Simulation summary

At the ωB97M-V//ωB97X-D3(BJ) level, gaseous Si2H5 (name: disilanyl radical) shows an IE_ad of 7.50 eV. According to PBE0-D3(BJ)//ωB97X-D3(BJ), gaseous GeCl4(NH3) (name: amminetetrachlorogermanium) (remark: not checked against measurements; DFT may falsely share the charge between the ion's pieces) has an IE_ad (cation made up of loosely associated fragments) of 9.33 eV.